DFT results

crystal & symmetry & case & experimental value & method & binding energy per atom relative to free atoms [eV/atom] \\
\hline
Pd(IO3)2 & Pbca & - & - & r2SCAN meta-GGA & 2.94 \\
rhombohedral Sn4As3 (tin arsenide) & R-3m & - & - & r²SCAN+rVV10 & 3.38 \\
orthorhombic SbO2 & Pna2_1 & - & SbO2 (phase not stated): cohesive energy = 4.1853 eV per atom (0 K) & r2SCAN meta-GGA & 4.24 \\
L21 Co2FeSi & - & - & - & r2SCAN meta-GGA & 5.10 \\
PbCl2-type ThS2 & - & - & cohesive energy = 6.15 eV per atom (heats of formation) & r2SCAN meta-GGA & 6.25 \\
stannite-type Cu2CoSnS4 & - & - & - & r²SCAN+rVV10 & 4.09 \\
tetragonal LuNi2B2C & I4/mmm & - & - & r²SCAN+rVV10 & 6.35 \\
cotunnite-type CaH2 & Pnma & - & cohesive energy = 2.75 eV per atom & r2SCAN meta-GGA & 2.93 \\
B1 CdO & - & geometry optimized with r2SCAN & cohesive energy = 3.1916 eV per atom (cubic, 0 K) & RPA & 2.99 \\
monoclinic NaV2O4 (sodium vanadium oxide) & C2/c & - & - & r²SCAN+rVV10 & 5.75 \\
CsCl-type TlBr & - & lattice parameters and atomic positions from r2SCAN+rVV10 & cohesive energy = 2.4 eV per atom & RPA & 2.68 \\
EuPd2Si2 & I4/mmm & - & - & r2SCAN meta-GGA & 4.79 \\